DFT results

Calculations on a t-Hf0.5Zr0.5O2 (112) slab in vacuum (P42/nmc, 8 cation layers) (indexed on a 3.6 × 3.6 × 5.2 Å cell, Hf and Zr in alternate planes, at +3% biaxial strain, bare) with r2SCAN+rVV10 (remark: not checked against measurements) yield an energy of the equally strained parent crystal relative to the unstrained bulk monoclinic (P21/c) phase of 141.3 meV per cation.
Calculations on a t-ZrO2 (112) slab in vacuum (P42/nmc, 8 cation layers) (indexed on a 3.6 × 3.6 × 5.2 Å cell, at -3% biaxial strain, bare) with LDA on r2SCAN+rVV10 geometries (remark: not checked against measurements) yield an energy of the equally strained parent crystal relative to the unstrained bulk monoclinic (P21/c) phase of 78.8 meV per cation.